DFT results

formula	space group	system	method	remark	¹¹B nuclear quadrupole coupling eQV_zz/h [MHz]	asymmetry parameter η	Voronoi atomic spin population ρ [electrons]	site-projected net spin of s character (PAW sphere) [electrons]	integrated p spin density inside the atomic PAW sphere [electrons]
h-BN	No. 194	boron antisite on the nitrogen site, at the measured lattice, charge +1, spin 1/2, about C1 symmetry, nucleus: B with 2 N at 1.44 to 1.45 Å and 1 B at 1.69 Å, 1.69 Å from the atom with the most spin	HSE06	the state is in doubt	4.43	0.19	0.011	-0.001	0.001